Simulation summary

Task: estimate the DFT-r2SCAN result for an O atom (bonded to 4 Zn; 3.08 Å from the defect) at an O vacancy with one H 2.6 Å away (charge -1; as H on metal; the missing O was bonded to 1 Ga and 2 Zn; the metals nearest to the vacant site are Zn at 1.4 Å, Zn at 1.5 Å, Zn at 1.8 Å, Ga at 2.5 Å and Zn at 2.9 Å) in amorphous Ga-Zn oxide (Ga:Zn = 1:5) (remark: not checked against measurements; a learned potential made the glass; it may ionize in a larger cell; metals trap two of the electrons, and in HSE06 such forms are almost never as stable as charge +1; without the cell's charged background, about 0.2 eV higher per unit of positive charge; with the core hole its sign may differ).
Answer: initial-state O 1s binding-energy shift (relative to its element's mean in the defect-free film) 0.08 eV and initial-state O 1s binding-energy shift (relative to the same atom without the defect) -0.11 eV

Task: estimate the DFT-r2SCAN result for an O atom (bonded to 2 In and 2 Zn; 3.73 Å from the defect) at an O vacancy holding two H (charge +2; as one H on metal and a hydroxyl; the missing O was bonded to 4 In; nearest metals In at 2.1 Å, In at 2.3 Å, In at 2.5 Å, In at 2.6 Å and Ga at 3.3 Å) in amorphous oxide with a metal composition of In:Ga:Zn = 4:1:1 (remark: not checked against measurements; a learned potential made the glass; without the cell's charged background, about 0.2 eV higher per unit of positive charge; with the core hole its sign may differ).
Answer: initial-state O 1s binding-energy shift (relative to its element's mean in the defect-free film) -0.50 eV and initial-state O 1s binding-energy shift (relative to the same atom without the defect) 0.07 eV

Task: estimate the DFT-r2SCAN result for an O atom (bonded to 3 In and 1 Ga; 3.71 Å from the defect) at interstitial H (charge -1; as a hydroxyl; nearest metals In at 2.6 Å, In at 2.6 Å, In at 3.0 Å, In at 3.0 Å and Ga at 3.2 Å) in amorphous In-Ga oxide (In:Ga = 3:1) (remark: not checked against measurements; a learned potential made the glass; it may ionize in a larger cell; metals trap two of the electrons, and in HSE06 such forms are almost never as stable as charge +1; includes a lasting rearrangement of the glass; without the cell's charged background, about 0.2 eV higher per unit of positive charge; with the core hole its sign may differ).
Answer: initial-state O 1s binding-energy shift (relative to its element's mean in the defect-free film) 0.43 eV and initial-state O 1s binding-energy shift (relative to the same atom without the defect) 0.06 eV

Task: estimate the DFT-r2SCAN result for an O atom (neighbours Ga at 1.80 Å (which has 4 O), Ga at 1.81 Å (4 O), Zn at 1.94 Å (4 O); 2.79 Å from the defect) at an O vacancy (charge +2; the missing O was bonded to 2 Ga and 1 Zn; nearest metals Zn at 2.2 Å, Ga at 2.7 Å, Ga at 3.3 Å, Ga at 3.5 Å and Zn at 3.5 Å) in amorphous Ga-Zn-O with Ga:Zn = 2:1 (remark: not checked against measurements; a learned potential made the glass; without the cell's charged background, about 0.2 eV higher per unit of positive charge; with the core hole its sign may differ).
Answer: initial-state O 1s binding-energy shift (relative to its element's mean in the defect-free film) 0.15 eV and initial-state O 1s binding-energy shift (relative to the same atom without the defect) 0.39 eV

Task: estimate the DFT-r2SCAN result for an O atom (bonded to 3 Ga; 3.14 Å from the defect) at an O vacancy (charge 0; the missing O was bonded to 3 In and 1 Ga; nearest metals Ga at 1.6 Å, In at 1.8 Å, In at 2.6 Å, In at 2.7 Å and Ga at 3.2 Å) in amorphous oxide with a metal composition of In:Ga:Zn = 1:4:1 (remark: not checked against measurements; a learned potential made the glass; with the core hole its sign may differ).
Answer: initial-state O 1s binding-energy shift (relative to its element's mean in the defect-free film) 0.59 eV and initial-state O 1s binding-energy shift (relative to the same atom without the defect) 0.03 eV

Task: estimate the DFT-r2SCAN result for an O atom (bonded to 2 Ga and 1 Zn; 1.95 Å from the defect) at interstitial H (charge -1; as a hydroxyl; nearest metals Zn at 2.5 Å, Ga at 2.6 Å, Ga at 2.6 Å, Zn at 2.7 Å and Zn at 2.9 Å) in amorphous Ga-Zn-O with Ga:Zn = 1:1 (remark: not checked against measurements; a learned potential made the glass; metals trap two of the electrons; without the cell's charged background, about 0.2 eV higher per unit of positive charge; with the core hole its sign may differ).
Answer: initial-state O 1s binding-energy shift (relative to its element's mean in the defect-free film) -0.08 eV and initial-state O 1s binding-energy shift (relative to the same atom without the defect) 0.17 eV

Q: What does DFT-r2SCAN give for an O atom (bonded to 3 Ga; 3.62 Å from the defect) at interstitial H (charge +1; as a hydroxyl; nearest metals Ga at 2.4 Å, Zn at 2.6 Å, Ga at 2.6 Å, Zn at 3.1 Å and Ga at 3.1 Å) in amorphous Ga-Zn-O with Ga:Zn = 5:1 (remark: not checked against measurements; a learned potential made the glass; includes a lasting rearrangement of the glass; without the cell's charged background, about 0.2 eV higher per unit of positive charge; with the core hole its sign may differ)?
A: The initial-state O 1s binding-energy shift (relative to its element's mean in the defect-free film) is 0.80 eV and the initial-state O 1s binding-energy shift (relative to the same atom without the defect) is -0.15 eV.

Task: estimate the DFT-r2SCAN result for an O atom (bonded to 2 In and 1 Ga; 3.01 Å from the defect) at an O vacancy holding one H (charge -1; as H on metal; the missing O was bonded to 1 In and 2 Ga; nearest metals Ga at 1.6 Å, In at 1.7 Å, Ga at 2.1 Å, Ga at 3.2 Å and Ga at 3.8 Å) in amorphous In-Ga oxide (In:Ga = 1:2) (remark: not checked against measurements; a learned potential made the glass; metals trap two of the electrons, and in HSE06 such forms are almost never as stable as charge +1; without the cell's charged background, about 0.2 eV higher per unit of positive charge; with the core hole its sign may differ).
Answer: initial-state O 1s binding-energy shift (relative to its element's mean in the defect-free film) -0.07 eV and initial-state O 1s binding-energy shift (relative to the same atom without the defect) -0.38 eV

Q: What does DFT-r2SCAN give for an O atom (bonded to 2 In and 2 Ga; 2.47 Å from the defect) at interstitial H (charge -1; as H on metal; nearest metals In at 1.8 Å, In at 1.9 Å, Ga at 2.9 Å, Ga at 3.0 Å and Ga at 3.1 Å) in amorphous oxide with a metal composition of In:Ga:Zn = 3:2:1 (remark: not checked against measurements; a learned potential made the glass; usually not the lowest form at this charge; includes a lasting rearrangement of the glass; without the cell's charged background, about 0.2 eV higher per unit of positive charge; with the core hole its sign may differ)?
A: The initial-state O 1s binding-energy shift (relative to its element's mean in the defect-free film) is 0.29 eV and the initial-state O 1s binding-energy shift (relative to the same atom without the defect) is -0.17 eV.

Q: What does DFT-r2SCAN give for an O atom (bonded to 3 Ga; 3.66 Å from the defect) at an O vacancy holding one H (charge +1; as H on metal; the missing O was bonded to 3 Ga; nearest metals Ga at 1.9 Å, Ga at 2.2 Å, Ga at 2.2 Å, Ga at 3.2 Å and Ga at 3.4 Å) in glassy Ga2O3 (remark: not checked against measurements; a learned potential made the glass; without the cell's charged background, about 0.2 eV higher per unit of positive charge; with the core hole its sign may differ)?
A: The initial-state O 1s binding-energy shift (relative to its element's mean in the defect-free film) is 0.57 eV and the initial-state O 1s binding-energy shift (relative to the same atom without the defect) is 0.12 eV.

Task: estimate the DFT-r2SCAN result for an O atom (bonded to 1 Ga and 3 Zn; 2.95 Å from the defect) at an O vacancy holding one H (charge +1; as H on metal; the missing O was bonded to 1 Ga and 2 Zn; nearest metals Ga at 1.7 Å, Zn at 1.9 Å, Zn at 3.3 Å, Zn at 3.3 Å and Ga at 3.3 Å) in amorphous Ga-Zn-O with Ga:Zn = 1:2 (remark: not checked against measurements; a learned potential made the glass; without the cell's charged background, about 0.2 eV higher per unit of positive charge; with the core hole its sign may differ).
Answer: initial-state O 1s binding-energy shift (relative to its element's mean in the defect-free film) 0.55 eV and initial-state O 1s binding-energy shift (relative to the same atom without the defect) 0.15 eV

Task: estimate the DFT-r2SCAN result for an O atom (bonded to 1 In and 2 Ga; 3.01 Å from the defect) at an O vacancy holding one H (charge -1; as H on metal; the missing O was bonded to 3 In and 1 Ga; nearest metals In at 1.9 Å, Ga at 2.1 Å, In at 2.1 Å, In at 2.6 Å and In at 3.3 Å) in amorphous In-Ga oxide (In:Ga = 2:1) (remark: not checked against measurements; a learned potential made the glass; the structure isn't a minimum in HSE06; it may ionize in a larger cell; metals trap two of the electrons, and in HSE06 such forms are almost never as stable as charge +1; without the cell's charged background, about 0.2 eV higher per unit of positive charge; with the core hole its sign may differ).
Answer: initial-state O 1s binding-energy shift (relative to its element's mean in the defect-free film) 0.77 eV and initial-state O 1s binding-energy shift (relative to the same atom without the defect) 0.23 eV

Task: estimate the DFT-r2SCAN result for an O atom (bonded to 2 In and 1 Zn; 3.50 Å from the defect) at an O vacancy (charge +2; the missing O was bonded to 4 In; nearest metals In at 2.4 Å, In at 2.5 Å, In at 2.5 Å, In at 2.7 Å and Zn at 3.5 Å) in amorphous In-Zn-O with In:Zn = 2:1 (remark: not checked against measurements; a learned potential made the glass; without the cell's charged background, about 0.2 eV higher per unit of positive charge; with the core hole its sign may differ).
Answer: initial-state O 1s binding-energy shift (relative to its element's mean in the defect-free film) -0.01 eV and initial-state O 1s binding-energy shift (relative to the same atom without the defect) -0.03 eV

Q: What does DFT-r2SCAN give for an O atom (bonded to 3 In and 1 Zn; 2.30 Å from the defect) at two interstitial H from a split H2 (charge 0; as one H on metal and a hydroxyl; the metals nearest to either H are Zn at 1.7 Å, Zn at 2.0 Å, In at 2.5 Å, In at 2.6 Å and In at 2.6 Å) in amorphous oxide with a metal composition of In:Ga:Zn = 5:1:3 (remark: not checked against measurements; a learned potential made the glass; with the core hole its sign may differ)?
A: The initial-state O 1s binding-energy shift (relative to its element's mean in the defect-free film) is 0.24 eV and the initial-state O 1s binding-energy shift (relative to the same atom without the defect) is -0.06 eV.

Q: What does DFT-r2SCAN give for an O atom (bonded to 2 In and 2 Zn; 3.05 Å from the defect) at an O vacancy with one H 2.8 Å away (charge -1; as H on metal; the missing O was bonded to 2 Ga and 2 Zn; the metals nearest to the vacant site are Ga at 1.5 Å, Ga at 1.6 Å, Zn at 2.5 Å, Zn at 2.8 Å and Ga at 3.6 Å) in amorphous InGaZnO4 of low density (5.24 g/cm³) (remark: not checked against measurements; a learned potential made the glass; metals trap two of the electrons, and in HSE06 such forms are almost never as stable as charge +1; without the cell's charged background, about 0.2 eV higher per unit of positive charge; with the core hole its sign may differ)?
A: The initial-state O 1s binding-energy shift (relative to its element's mean in the defect-free film) is -0.21 eV and the initial-state O 1s binding-energy shift (relative to the same atom without the defect) is -0.06 eV.

Q: What does DFT-r2SCAN give for an O atom (bonded to 3 In and 1 Zn; 3.52 Å from the defect) at interstitial H (charge +1; as a hydroxyl; nearest metals Zn at 2.3 Å, In at 2.5 Å, In at 2.6 Å, In at 2.8 Å and In at 2.9 Å) in amorphous In-Zn-O with In:Zn = 1:2 (remark: not checked against measurements; a learned potential made the glass; without the cell's charged background, about 0.2 eV higher per unit of positive charge; with the core hole its sign may differ)?
A: The initial-state O 1s binding-energy shift (relative to its element's mean in the defect-free film) is 0.12 eV and the initial-state O 1s binding-energy shift (relative to the same atom without the defect) is 0.22 eV.